First-principles data

Within DFT-r2SCAN, a (100) slab of HfO2 (hafnium dioxide) in #14 (baddeleyite structure, axes a < b < c, β = 100°, 20.2 Å slab, relaxed in the 1×1 cell, cut between atomic planes 0.72 Å apart, with O outermost on both sides) (remark: may be a surface state) is found to have a depth of the highest filled level below the vacuum level of 7.54 eV.
Within DFT-r2SCAN, (10-10) cleavage through a layer of interstitial N in AlN (aluminium nitride) in #186 (wurtzite structure, 1.62 N per nm² or 1 per 4 primitive cells of the plane, neutral cell, cut between atomic planes 1.79 Å apart, with Al and N outermost on both sides, with N on the relaxed surface after cleaving) (remark: may depend on the slab's thickness; may be a surface state) is found to have a depth of the highest filled level below the vacuum level (of the face with N) of 5.08 eV.
The (210) surface of Si in Fd-3m (18.2 Å slab, relaxed in the 1×1 cell, cut between atomic planes 0.61 Å apart) was studied in DFT-r2SCAN (remark: may be a surface state), where its depth of the highest filled level below the vacuum level equals 5.02 eV.
A (111) slab of NaCl (common salt) in #225 (slab model cut with steps, 16.2 Å thick, lateral cell dimensions 7.92 by 7.92 Å, included angle 60°) was studied in DFT-r2SCAN (remark: may depend on the slab's thickness; may be a surface state), where its depth of the highest filled level below the vacuum level (the lower of its 2 distinct values) equals 6.05 eV and its depth of the highest filled level below the vacuum level (the higher of its 2 distinct values) equals 7.35 eV.
A (110) slab of BN (boron nitride) in #216 (19.1 Å slab model cleaved across an interlayer gap of 1.28 Å, relaxed with (1×1) periodicity, each face ending in B and N atoms) was studied in DFT-r2SCAN (remark: may be a surface state), where its depth of the highest filled level below the vacuum level equals 6.90 eV.